DFT results

- clean (111) facet of bixbyite-structured Y2O3, O atom (in CH3O; bonded to C, and to 2 Y of the surface) of reacted MeOH (split into CH3O (on Y) and H (on O)), adsorbed at a surface density of 0.52 × 10¹⁴ per cm²: r²SCAN+rVV10 (remark: other products may be lower) d_O-C 1.40 angstrom, d_min(O_ads–Y_surf) 2.39 angstrom, length of the longest bond from oxygen to surface yttrium 2.41 angstrom, z coordinate relative to the highest non-hydrogen atom of the slab without adsorbate 0.4 angstrom